Computed values

[LDA] TiNb2Ru2N5 [P3m1]: density of states within about 0.2 eV of the Fermi energy = 0.661 states/eV per atom
[LDA] Fe3PtPd2 [Cmmm]: net magnetization = 1.6 μ_B/atom
[HSE06] RbCd4P2As [P4/mmm], on the lattice of RbMg4P2As: calculated band gap Eg = 0.9 eV
[mBEEF] AlPOTe2Se [P1]: cell volume per atom = 29 Å³ per atom
[PET-OMAD-S+D3(BJ) (machine-learned potential)] Pd2SiGeS8 [P-1]: cell volume per atom = 17 Å³ per atom
[PBEsol] CdTi5 [P-6m2], at 10 GPa (remark: without LO-TO splitting): top zone-centre optical mode = 286 cm-1
[CHGNet 0.3.0 (machine-learned potential)] L12 VIr3, at 9 GPa (remark: without LO-TO splitting): top zone-centre optical mode = 180 cm-1
[HSE06] Ag3NbS2TeSe [Cm], +2% biaxial strain in the (001) plane: calculated band gap Eg = 2.0 eV